{"formula": "ordered AgGaS₁.₅Se₀.₅", "sg": "R3m, no. 160", "case": "fixed In₂Ga₂S₃Se cell", "xc": "r²SCAN+D3(BJ)", "density of states N(E) averaged over approximately EF ± 0.2 eV [states/eV per atom]": 0.383}
{"formula": "SrRuIrSe₆", "sg": "P312, no. 149", "xc": "MGGAC", "density of states N(E) averaged over approximately EF ± 0.2 eV [states/eV per atom]": 0.453}